Computed values

Task: estimate the RPBE at r²SCAN's lattice result for a H–As defect pair (H_i–As_B) in cubic BAs in F-43m, No. 216 (0 charge state, C_3v configuration).
Answer: bond length r(H–As) at the defect centre (64-site cell, one-point Brillouin-zone sampling) 1.616 Å

Q: What does HSE give for Os incorporated on the Al sublattice (Os_Al) in corundum (Al2O3) (charge +3, spin 1, about C1 symmetry, nucleus: O with 3 Al at 1.92 to 2.13 Å and 1 Os at 1.96 Å, 1.96 Å from the atom with the most spin)?
A: The p-projected spin magnetization within the atom's PAW sphere is 0.060 electrons.

Task: estimate the HSE06 on r²SCAN geometries result for a hydroxyl's O at interstitial H (charge -1; with two electrons trapped on metals) in amorphous indium-gallium oxide (1:5 In:Ga) (remark: such values missed their lab check; a learned potential made the glass; some sites may ionize in a larger cell; some sites aren't minima in HSE06; most sites include a lasting rearrangement of the glass; most sites are probably less stable than at charge +1).
Answer: absolute value of C_Q(¹⁷O), averaged over the 12 sites with 1 In + 1 Ga coordination 6.37 MHz and absolute value of C_Q(¹⁷O), averaged over the 3 sites with 1 In + 2 Ga coordination 6.33 MHz

Q: What does PBEsol on r²SCAN geometries give for an Mo atom inserted into amorphous TiSi2O6 (charge state 0, averaged over the lowest-energy site in each cell) (remark: not checked against measurements; a learned potential made the glass; charge or spin leaves the guest in some cells; an electronic state is unsure)?
A: The insertion energy relative to bulk Mo is 2.92 eV and the formation energy with μ_Mo set to the energy of an isolated Mo atom is -4.20 eV.

Q: What does transition-state theory on PBEsol give for a single Ru adatom on a pseudomorphic monolayer Ru film on Ta(110) (remark: not checked against measurements; the adatom is partly embedded, or the surface buckles under it; the clean slab's structure differs between functionals; the added element's arrangement is assumed; the prefactor is assumed, and may be tenfold off)?
A: The rate per path of the adatom exchange mechanism with a surface-layer atom at 25 °C is 38000 s⁻¹, the rate per path of the adatom exchange mechanism with a surface-layer atom at 100 °C is 2.1e+06 s⁻¹, the rate per path of the adatom exchange mechanism with a surface-layer atom at 250 °C is 2.3e+08 s⁻¹ and the rate per path of the adatom exchange mechanism with a surface-layer atom at 400 °C is 3.2e+09 s⁻¹.

Q: What does ωB97X-D3(BJ) give for the gas-phase protolysis MoF5 + CH3OH → Mo(CH3O)F4 + HF?
A: The activation entropy at 298 K and 1 bar relative to the separated reactants on the doublet surface is -173.2 J/(mol K) and the ΔZPE‡ (doublet, relative to separated reactants) is -2.1 kJ mol⁻¹.

Task: estimate the HSE result for a H–C defect pair (H_i–C_Si) in alpha-quartz SiO2 in P3_221, No. 154 (spin state with total moment 1 μB for defect charge 0 and 0 μB for defect charge -1, metastable form of the defect at charge 0) (remark: one charge is never the lowest (negative U)).
Answer: (0/−) CTL above the VBM 4.59 eV and (0/−) CTL below the CBM 3.23 eV

Task: estimate the DD-r²SCAN result for an interstitial W atom (W_i) in cubic GaAs (net spin moment: 2 μB for charge +2, 1 μB for charge +1) (remark: such values missed their lab check).
Answer: photoluminescence linewidth at 0 K for recombination of a conduction-band electron with the defect in charge state +2 0.12 eV and luminescence band width at 0 K for capture of a hole by the defect with charge +1 0.12 eV